Ta4CuGa (P4/mcc), Nb substituting for Ta, 1 in 16 | GAM | density of states within about 0.4 eV of the Fermi level: 0.738 states/eV per atom
orthorhombic Cu4Au3 (Fmmm, #69) | r2SCAN | density of states within about 0.4 eV of the Fermi level: 0.271 states/eV per atom
orthorhombic Ga2InCa5 (Fmmm, #69), neutral interstitial indium (In_i), supercell of 32 atoms | r2SCAN-L | density of states within about 0.4 eV of the Fermi level: 0.706 states/eV per atom
tetragonal La8Ge5Te (I-4, #82) | PBEsol | density of states within about 0.4 eV of the Fermi level: 0.701 states/eV per atom